Computed values

La3Au4Al4 (Immm); r²SCAN; aluminum 3p occupation number per atom 2.3; occupied Al 3p band centre relative to EF -2.62 eV